Calculated properties

hydroxylated m-ZrO2(-111) slab with 4.5 bridge-bonded OH per nm² of surface, C atom (bonded to 3 H and O; one of 4 alike) of intact adsorbed Hf(OMe)4, surface coverage 0.75 nm⁻² by HSE06 ΔSCF on r²SCAN+rVV10 geometries (remark: not checked against measurements; a bond of the surface opens) => C 1s core-level shift vs. C bonded to 3 H and O in gaseous hafnium tetramethoxide -0.72 eV
clean α-Al2O3(0001) surface, C atom (in C2H6ClSi; bonded to 3 H and Si; C-Si 1.83 Å) of reacted SiMe2Cl2 (split into C2H6ClSi (on O) and Cl (on Al)), surface coverage 0.73 nm⁻² by HSE06 ΔSCF on r²SCAN+rVV10 geometries (remark: not checked against measurements; other products may be lower) => core-level C 1s binding-energy shift (relative to C bonded to 3 H and Si in gaseous SiMe2Cl2) -1.97 eV
pristine monoclinic HfO2(001), C atom (bonded to H, O and 2 C) of intact adsorbed iPrOH, surface coverage 0.95 nm⁻² by PBEsol ΔSCF on r²SCAN+rVV10 geometries (remark: not checked against measurements; the surface is metastable, as it has a lower form; at best metastable, as a reacted form is lower; a bond of the surface opens) => ΔBE(C 1s) vs. gas-phase iPrOH C bonded to H, O and 2 C 0.35 eV
clean (10-10) surface of wurtzite ZnO, C atom (in C6H14N; bonded to 3 H and C; one of 4 alike) of the adsorbed product of the step SiH3* → SiH2* + H* (earlier: SiH3(NiPr2) dissociates at its bond to NiPr2), surface coverage 0.75 nm⁻² by r²SCAN ΔSCF on r²SCAN+rVV10 geometries (remark: not checked against measurements; the product may have lower forms) => C 1s XPS chemical shift referenced to the C atom bonded to C and 3 H in the free SiH3(NiPr2) molecule -1.03 eV, ΔBE_initial-state(C 1s) vs. C bonded to 3 H and C in SiH3(NiPr2)(g) 0.14 eV, relaxation contribution to the C 1s chemical shift, referenced to carbon bonded to 3 H and one C in the free SiH3(NiPr2) molecule -1.17 eV
silanol-terminated SiO2 (α-cristobalite, (101) face) with 4.9 single ≡Si–OH sites per nm², C atom (in a molecule with no bond to the surface; bonded to H and 2 C; one of 5 alike) of intact adsorbed PhSH, surface coverage 0.61 nm⁻² by HSE06 ΔSCF on r²SCAN+rVV10 geometries (remark: not checked against measurements) => core-level C 1s binding-energy shift (relative to C bonded to H and 2 C in gaseous PhSH, a mean over 5 such atoms) -0.10 eV
Ru(0001)-(2×2) with 0.25 ML of O in hcp sites, C atom (in a molecule with no bond to the surface; bonded to 3 H and C) of intact adsorbed SiMe3(OEt), surface coverage 0.99 nm⁻² by RPBE ΔSCF on r²SCAN+rVV10 geometries (remark: not checked against measurements) => core-level C 1s binding-energy shift (relative to C bonded to 3 H and C in gaseous SiMe3(OEt), after adding the adsorbate-free surface's work function) -1.07 eV
SiO2/4H-SiC(11-20) interface, C atom (bonded to 3 Si at 1.75 to 1.78 Å; 2.9 Å from the defect's centre; 1.0 Å into the 4H-SiC from the interface) at a C vacancy (charge 0; 2.2 Å into the 4H-SiC from the interface) in a stack by PBEsol ΔSCF on HSE06 geometries (remark: atoms' shifts narrowly missed their lab check; one small model of the interface; atoms move off their sites) => C 1s XPS chemical shift from the mean binding energy in the defect-free 4H-SiC interior -1.83 eV, initial-state contribution to the C 1s core-level shift relative to the mean line position inside defect-free 4H-SiC -1.78 eV, core-hole relaxation contribution to the C 1s chemical shift vs. the defect-free 4H-SiC interior average -0.05 eV